Calculated properties

Within DFT (PBEsol), hcp Co (remark: doubtful) is found to have a net magnetic moment of the simulation cell (spin only) of 57.3 μB.

An In-on-Ga substitution in tetragonal Al$_{5}$GaFe$_{4}$ in P4/mmm, #123 (site fraction 1/4) was studied in DFT (PBEsol) (remark: doubtful), where its net magnetic moment of the simulation cell (spin only) equals 7.042 μB.

Within r2SCAN+D3(BJ)-ATM, a Sb-on-Te substitution (next to 2 Ba and 2 La) in orthorhombic La$_{2}$BaTe$_{4}$ in Cmcm, #63 (site fraction 1/16) is found to have a net magnetic moment of the simulation cell (spin only) of 1 μB and a max. atomic spin moment m$_{s}$ of 0.504 μB.

Within r2SCAN+D3(BJ)-ATM, In substituting for Si in HfSiO4 in I41/amd (1 in 8) is found to have a net magnetic moment of the simulation cell (spin only) of 0.995 μB and a max. atomic spin moment m$_{s}$ of 0.100 μB.